Calculated properties

amorphous In-Ga-Zn oxide (In:Ga:Zn = 10:1:1), Zn atom (bonded to 4 O; 3.38 Å from the defect) at interstitial H (charge -1; as H on metal; nearest metals In at 1.7 Å, In at 2.2 Å, Zn at 2.3 Å, Zn at 3.4 Å and In at 3.5 Å) | HSE06 on r²SCAN geometries (remark: such values missed their lab check; a learned potential made the glass; usually not the lowest form at this charge; includes a lasting rearrangement of the glass; the sign means little, as η is near 1) | C_Q(⁶⁷Zn): 21.3 MHz
bare W(110), inhibitor layer of 1,3-dimethylimidazol-2-ylidene (bound by IMe → C5H7N2* + ½ H2), 1.48 nm² cell | RPBE//r²SCAN+rVV10 (remark: r2SCAN+rVV10 missed its lab check on layers' densities and losses; the full layer is bonded otherwise than a lone molecule) | coverage-dependent reaction energy per added molecule (2.7 to 3.4 molecules per nm²): -0.29 eV | coverage-dependent reaction energy per added molecule (3.4 to 4 molecules per nm²): 1.84 eV
unmodified molybdenum (110), ordered monolayer of the phosphonic acid C10H6F17O3P (R-PO(OH)2 → RPO3* + H2, R = 1H,1H,2H,2H-perfluorodecyl), coverage 3.58 molecules nm⁻², 1 per surface cell | rev-vdW-DF2 | N_gauche in the tails: 1 per cell | average number of bonds between adsorbate and surface, N_b: 5 per molecule | mean O_ads–Mo_surf bond length: 2.25 angstrom
Si(100)-(2×1), with one H on each dimer atom, reaction Si-H* + AlCl3 → Si-AlCl2* + HCl (ligand exchange on a hydrogen-ended surface), 1.18 nm² cell | transition-state theory on ωB97M-V//r²SCAN+rVV10 with a CCSD(T) cluster correction (remark: not checked against measurements; the products lie above the transition state) | log₁₀ of the rate of crossing the barrier from the gas, per free site, in s⁻¹, at p = 1 Torr and T = 100 °C: -11.4 | log₁₀ of the rate of crossing the barrier from the gas, per free site, in s⁻¹, at p = 1 Torr and T = 200 °C: -8.6 | log₁₀ of the rate of crossing the barrier from the gas, per free site, in s⁻¹, at p = 1 Torr and T = 300 °C: -6.7 | log₁₀ of the rate of crossing the barrier from the gas, per free site, in s⁻¹, at p = 1 Torr and T = 400 °C: -5.3 | lg(k/s⁻¹), adsorbed state → TS, at 100 °C: -9.4 | lg(k/s⁻¹), adsorbed state → TS, at 200 °C: -4.6